Computed values

When HfCuGe (hafnium copper germanide) in P6̄2m, #189 is calculated with DFT (r2SCAN), the net magnetization is 0.00 μB per atom.
When Sc₃SbSe₂ in C2/c, #15 is calculated with DFT (r2SCAN), the volumetric mass density is 5.20 g/cm3, the energy relative to the most stable decomposition products is 42 meV/atom, the cohesive energy (E_coh) is 4.85 eV per atom and the density of states at the Fermi level is 0.52 per eV per atom.
We ran hybrid DFT (HSE06) on Mg₂CdZn₂Te₅ (magnesium cadmium zinc telluride) in I4̄m2, #119 and found that its calculated min. direct gap is 2.33 eV.
We ran DD-RSH-CAM with spin-orbit coupling on TiCs₂Te₃O₁₂ in R3̄m, #166 and found that its calculated excess of the smallest direct bandgap over the fundamental bandgap at the DD-RSH-CAM level is 0.31 eV.
We ran r2SCAN+rVV10 on CuAlTeSe in Cc and found that its volumetric mass density is 5.12 g/cm3, its energy relative to the most stable decomposition products is 15 meV/atom and its cohesive energy (E_coh) is 3.82 eV per atom.
We ran DFT (r2SCAN) on ordered Ni₃Ge₀.₅Si₀.₅ in P4/mmm, #123 and found that its net magnetization is 0.00 μB per atom.
We ran DFT (r2SCAN) on Nb24Al8BC16F in P-6m2 (no spin) and found that its volumetric mass density is 6.78 g/cm3, its cohesive energy (E_coh) is 6.84 eV per atom and its density of states at the Fermi level is 0.253 per eV per atom.
When tetragonal WSi₂ in I4/mmm, #139 is calculated with DFT (r2SCAN), the surface energy of the most stable facet and termination is 2.45 J/m².
We ran DFT (r2SCAN) on YNi₇O₁₂ (yttrium nickel oxide) in Im3̄, #204 and found that its maximum local magnetic moment is 0.92 Bohr magnetons, its spontaneous magnetization is 0.45 T, its spin polarization ratio at the Fermi energy (absolute value) is 78 % and its energy by which FM order is favored over the best competing order is 7 meV per magnetic atom.
When HfMnSi (hafnium manganese silicide) in Pnma, #62 is calculated with DFT (r2SCAN), the net magnetization is 0.00 μB per atom.
When interstitial C in HgIn4As4Se in R3m is calculated with the study of a defect (r2SCAN+rVV10, against HSE06's band edges), the defect formation energy at mid-gap under the most favorable growth conditions is 4.20 eV and the ΔEf of the interstitial (EF at mid-gap, μ of the pure element) is 4.20 eV.
When CuHg₂GaTe₄ (copper mercury gallium telluride) in I4̄2m, #121 is calculated with hybrid DFT (HSE06), the calculated min. direct gap is 0.59 eV and the calculated band gap with SOC is 0.30 eV.
We ran DFT (r2SCAN) on the (110) surface of Ti2WGa in Fm-3m and found that its surface energy is 2.26 J/m².
We ran r2SCAN+rVV10 on Sc₅Se₆ (scandium selenide) in C2/m, #12 and found that its V/N is 21.5 Å^3/atom.
When the Dy-Pt-Sn compound Dy₂PtSn in P2₁/m, #11 is calculated with r2SCAN+rVV10, the rigidity modulus is 40 GPa and the Young's modulus of elasticity is 104 GPa.
We ran DFT (r2SCAN) on Sr2ScRuO6 in C2/m and found that its K0 is 166 GPa.
When CaCu₂S₂ (calcium copper sulfide) in P3̄m1, #164 is calculated with r2SCANh, the V/N is 17.2 Å^3/atom.
We ran DD-RSH-CAM with spin-orbit coupling on MgCdZn₂S₄ (magnesium cadmium zinc sulfide) in I4̄2m, #121 and found that its calculated excess of the smallest direct bandgap over the fundamental bandgap at the DD-RSH-CAM level is 0.00 eV.
We ran DFT (r2SCAN) on Li₂Ta₃N₅ (lithium tantalum nitride) in C2/m, #12 and found that its volumetric mass density is 10.49 g/cm3, its energy relative to the most stable decomposition products is 19 meV/atom, its cohesive energy (E_coh) is 6.37 eV per atom and its density of states at the Fermi level is 0.15 per eV per atom.
We ran r2SCAN+U on MnP₂O₇ in P6₃/m, #176 (remark: the magnetic order is undecided) and found that its maximum local magnetic moment is 2.58 Bohr magnetons, its spontaneous magnetization is 0.29 T and its energy by which FM order is favored over the best competing order is 0.0 meV per magnetic atom.
We ran DFT (r2SCAN) on the Hf-Pd-Cu compound HfPdCu in P4/nmm, #129 and found that its V/N is 16.0 Å^3/atom.
We ran DFT (r2SCAN) on the Nd-Ir-Bi compound Nd₅Ir₂Bi in I4/mcm, #140 and found that its formation energy from the elements is -0.78 eV per atom.
When EuCuH₃ (europium copper hydride) in Pm3̄m, #221 is calculated with DFT (r2SCAN), the formation energy from the elements is -0.41 eV per atom.
When olivine Cd₂GeO₄ is calculated with DFT (r2SCAN) (remark: no self-trapped carrier was found), the EST (electron) is 0.00 eV.
When CeRhGa in Pnma is calculated with DFT (r2SCAN) (remark: the magnetic order is undecided), the maximum local magnetic moment is 0.82 Bohr magnetons, the spontaneous magnetization is 0.18 T, the spin polarization ratio at the Fermi energy (absolute value) is 55 % and the energy by which FM order is favored over the best competing order is 2 meV per magnetic atom.
We ran r2SCAN with independent particles and HSE06's gap, where absorption reaches 1 per μm on Ca₂SiSe₄ in Pnma, #62 (gap: HSE06, wavelength: 589, thickness: 500) (remark: 0.37 eV above the gap) and found that its absorption onset (α = 1 μm⁻¹) is 3.82 eV.
When the (0001) facet of tetradymite-type Sb₂Te₂Se is calculated with the study of adsorption in HSE06 (starting from r2SCAN+rVV10's structures), the HSE06 adsorption energy of CO is 0.01 eV.
We ran DFT (r2SCAN) on the La-In compound LaIn₄ in Cmmm, #65 and found that its volumetric mass density is 7.37 g/cm3, its energy relative to the most stable decomposition products is 17 meV/atom, its cohesive energy (E_coh) is 3.17 eV per atom and its density of states at the Fermi level is 0.40 per eV per atom.
When Ba₂₄Hf₅ReO₃₆ (barium hafnium rhenium oxide) in P3̄, #147 is calculated with r2SCANh, the V/N is 18.1 Å^3/atom.
We ran DFT (r2SCAN) on the (213) facet of Ho-Rh-Sn compound HoRh₂Sn in I4/mmm, #139 and found that its surface energy is 1.38 J/m².
We ran DFT (r2SCAN) on the (001) surface of CrZr3(P2O7)4 in P1 and found that its surface energy is 0.84 J/m².
We ran DFT (r2SCAN) on the La-Mg-Ag compound LaMg₂Ag₄ in I4/mmm, #139 and found that its K0 is 70 GPa.